Crystal, Space group, Theory, Remark, Result
monoclinic BaAcN4, No. 12, r2SCAN meta-GGA, -, formation energy -0.75 eV per atom
Tm2CdO2Cl4, P-3m1, HSE06 hybrid DFT, 4f levels left out, theoretical least direct gap 5.52 eV
high-pressure (VO)2P2O7, -, r2SCAN+U, without scattering by spins, mean lattice thermal conductivity with one isotope of each element at 300 K by the Boltzmann equation in r2SCAN+U 7.23 W/(m K)
orthorhombic RbZn2Sb2, No. 62, r2SCAN meta-GGA, -, magnetic moment 0.00 μB per atom
rhombohedral RbScTi2O6, No. 148, PBE0, -, theoretical band gap 5.95 eV
La2BeO4, P21/c, r2SCAN meta-GGA, -, bulk modulus 124 GPa
cubic NF3(211) surface, No. 217, r2SCAN+rVV10, -, surface energy 0.05 J/m²
ZrNb2SnH6, I4/mmm, anisotropic Eliashberg theory in r2SCAN, -, superconducting temperature by anisotropic Eliashberg theory in r2SCAN 5.2 K